[ωB97M-V//ωB97X-D3(BJ)] removal of one hydrogen atom from an isolated SnH2Cl2 molecule to leave SnHCl2 (remark: not checked against measurements): BDE at 0 K = 3.04 eV